Calculated properties

FeTe (iron telluride) (Cmme), (001)-plane biaxial strain: +2.4%, cell clamped out of plane; LDA; mean density of states in a window of roughly ±0.4 eV centred on EF 0.843 states/eV per atom; largest local spin magnetic moment μ_spin 1.946 μB; vs expt.: unstrained FeTe (P4/nmm): ordered moment = 2.3 μB (for Fe, approximate)
WAl5 (P6322); GGA-PBE; mean density of states in a window of roughly ±0.4 eV centred on EF 0.178 states/eV per atom; VRH shear modulus G 100.8 GPa; Hill Young's modulus EH 239.1 GPa; elastic stiffness constant C11 246.8 GPa; elastic stiffness constant C12 61.69 GPa; elastic stiffness constant C13 59.94 GPa
Hg6SeTe5 (Cmmm); LDA; mean density of states in a window of roughly ±0.4 eV centred on EF 0.514 states/eV per atom
W3N8 (Cmmm); GGA-PBEsol; mean density of states in a window of roughly ±0.4 eV centred on EF 0.776 states/eV per atom
W2ReO9 (P-3m1), (0001)-plane biaxial strain: +2.4%, cell clamped out of plane; GGA-PBEsol; mean density of states in a window of roughly ±0.4 eV centred on EF 0.148 states/eV per atom; ⟨σ∥⟩ (tension positive) 11.77 GPa
Sn2MnO4 (Fmmm); GGA-PBE; mean density of states in a window of roughly ±0.4 eV centred on EF 0.108 states/eV per atom; largest local spin magnetic moment μ_spin 2.629 μB
CrVSe4 (Imma), at 2 GPa; r²SCAN; mean density of states in a window of roughly ±0.4 eV centred on EF 0.522 states/eV per atom; spin polarisation near the Fermi level 64.37 %; largest local spin magnetic moment μ_spin 2.698 μB
MnFe7B4 (Cmm2); revTPSS; mean density of states in a window of roughly ±0.4 eV centred on EF 0.748 states/eV per atom; spin polarisation near the Fermi level -9.50 %; largest local spin magnetic moment μ_spin 1.999 μB
Ni2CuSn (Pm-3m); GGA-PBEsol; mean density of states in a window of roughly ±0.4 eV centred on EF 0.615 states/eV per atom
Ti5Nb5Ge6 (Amm2), under uniaxial strain of +3.6% in the [100] direction; GGA-PBEsol; mean density of states in a window of roughly ±0.4 eV centred on EF 0.762 states/eV per atom; energy relative to the unstrained structure 17.89 meV/atom; uniaxial stress (tension positive) 9.441 GPa
In (indium) (Pm-3m); GGA-PBE; mean density of states in a window of roughly ±0.4 eV centred on EF 0.555 states/eV per atom
W2MoReS8 (Imm2), -2.4% uniaxial strain along [100]; PBE+D3(BJ); mean density of states in a window of roughly ±0.4 eV centred on EF 0.214 states/eV per atom; energy relative to the unstrained structure 6.410 meV/atom; uniaxial stress (tension positive) -5.194 GPa